Simulation summary

derived from Berry phases for the Born charges (r²SCAN+U) run on NpWO6 (neptunium tungsten oxide) (I4/m) finished: largest principal Born effective charge of W = 11.96 e